## Mg$_{6}$SiO$_{8}$ [Fm$\bar{3}$m, No. 225]
DD-RSH-CAM+SOC results
theoretical smallest direct gap: 9.145 eV

## HgCu$_{2}$BrCl$_{2}$I [P1, No. 1], +1.6% (001) biaxial strain, out-of-plane dimension fixed
PBEsol results
remark: without LO-TO splitting
highest zone-center phonon: 241 cm⁻¹

## WGe2 [I4/mmm]
r2SCAN results
volume: 15 Å³ per atom

## PdCo$_{5}$ [P$\bar{3}$m1, No. 164], at p = 10 GPa
LDA results
density of states within about 0.2 eV of the Fermi level: 1.123 states/eV per atom
spin polarisation near the Fermi level: -67.67 %
largest spin moment on one atom: 1.663 μB

## BaPtO3 [Cmcm]
PBEsol results
remark: without LO-TO splitting
highest zone-center phonon: 577 cm⁻¹

## SiP [P$\bar{3}$m1, No. 164], (0001) biaxial strain, ε = -1%
PBEsol on HSE06 bands + SOC results
electron mobility at 300 K (mean over directions): 203.8 cm²/(V s)
electron mobility at 300 K (in the strained plane, on average): 185.1 cm²/(V s)
electron mobility at 300 K (normal to the strained plane): 241.1 cm²/(V s)
hole mobility at 300 K (mean over directions): 193.4 cm²/(V s)
hole mobility at 300 K (in the strained plane, on average): 62.39 cm²/(V s)
hole mobility at 300 K (normal to the strained plane): 455.4 cm²/(V s)

## BaZnTe2O7 [Ama2]
r2SCAN results
lowest optical phonon at the zone centre (negative if imaginary): 60.21 cm⁻¹

## BiAsTe$_{3}$ [P2$_{1}$/m, No. 11]
PET-OMAD-S (machine-learned potential) results
volume: 32 Å³ per atom

## Cs2ZrF6 [P-3m1]
DD-r2SCANH results
theoretical band gap: 12.3 eV

## ZnNiSb2 [P-3m1]
vdW-DF-C09 results
density of states within about 0.2 eV of the Fermi level: 0.402 states/eV per atom
mean Fermi velocity: 6.129 10⁵ m/s

## CaHOAt [C2/m]
PET-MAD-S 1.6 (machine-learned potential) results
bulk modulus: 24 GPa

## HgSn$_{3}$S$_{4}$ [Cmmm, No. 65]
HSE06 results
theoretical band gap: 0.0 eV

## Sr3Al2As4 [C2/c], +0.75% biaxial strain in the (100) plane
r2SCAN results
longest distance from As to its first shell of neighbours: 2.538 Å
strain normal to the (100) plane: -0.484 %

## ordered GaP$_{0.6}$Sb$_{0.4}$ [Imm2, No. 44]
HISS results
theoretical smallest direct gap: 1.272 eV

## ordered PtI$_{1.25}$Br$_{0.75}$ [P1, No. 1]
PBEsol results
remark: doubtful
mean electronic relative permittivity: 10.43
long-wavelength refractive index (mean over directions): 3.229

## MgCa$_{2}$S$_{3}$ [Cc, No. 9], lattice parameters set to Ca$_{2}$MgSe$_{3}$ values
LDA results
theoretical band gap: 2.7 eV

## SrCaZrPbO6 [R3]
PBEsol results
elastic constant C44: 62.83 GPa
highest zone-centre vibration of the computed cell: 691.4 cm⁻¹
energy of mixing from Ca2ZrPbO6 and Sr2ZrPbO6 in the R3 structure: 8.978 meV/atom
Poisson's ratio (Hill average): 0.299
longitudinal speed of sound in a polycrystal: 5.883 km/s
transverse speed of sound in a polycrystal: 3.152 km/s

## GaLa$_{2}$Si$_{3}$ [C2, No. 5]
HSE06 results
theoretical band gap: 0.0 eV

## SnTi$_{3}$N$_{2}$ [P6$_{3}$/mmc, No. 194]
optB88-vdW results
remark: doubtful: it includes the strain energy of another functional's geometry
formation energy: -1.4 eV per atom

## Sc$_{2}$Ba$_{3}$S$_{6}$ [I4/mmm, No. 139]
PBEsol results
lowest optical phonon at the zone centre (negative if imaginary): 43.72 cm⁻¹

## Al$_{7}$Ag [Fm$\bar{3}$m, No. 225]
r2SCAN+SOC results
volume: 16 Å³ per atom

## ZnSnS$_{2}$ [R3m, No. 160], (0001) biaxial strain, ε = +0.75%
r2SCAN+rVV10 results
remark: doubtful: two programs disagree under rev-vdW-DF2
lattice constant c: 23.13 Å

## Sn$_{3}$LaP$_{4}$ [Pm$\bar{3}$m, No. 221]
r2SCAN results
formation energy: -0.3 eV per atom

## TaRbF$_{6}$ [Fm$\bar{3}$m, No. 225]
B3PW91 results
theoretical smallest direct gap: 8.861 eV